Calculated properties

compound & system & theory & shortest central atom–ligand distance d(Si–F) [Å] & longest centre–ligand distance r$_{max}$(Si–F) [Å] & interatomic distance d(Si-N) [Å] & fluorine–silicon–fluorine angle [deg] & smallest fluorine–silicon–nitrogen angle [deg] & largest angle subtended at Si by F and N [deg] \\
\hline
gaseous SiF2(NH2)⁻ & singlet, anion of: amidodifluorosilicon & ωB97X-D3(BJ) & 1.683 & 1.696 & 1.797 & 95 & 97 & 100 \\